{"formula": "InTiNbO₆", "sg": "No. 163", "xc": "DFT (r2SCAN)", "bulk modulus [GPa]": 183}
{"formula": "BaMnCuAs2", "sg": "I-4m2", "xc": "DFT (r2SCAN)", "bulk modulus [GPa]": 58}
{"formula": "Rh2Ir7", "sg": "P-31m", "xc": "DFT (r2SCAN)", "bulk modulus [GPa]": 358}
{"formula": "TaV₂Sb", "sg": "No. 40", "xc": "DFT (r2SCAN)", "bulk modulus [GPa]": 178}